{"compound": "Pd-Co-Cu-In compound Pd3Co2CuIn6", "space_group": "R-3", "method": "PBEsol", "D(E) averaged from about 0.4 eV below to about 0.4 eV above EF [states/eV per atom]": 0.611, "G_VRH [GPa]": 20.16, "modulus of elasticity (Hill average) [GPa]": 56.88, "C11 [GPa]": 112.7, "C12 [GPa]": 102.1, "C13 [GPa]": 92.54}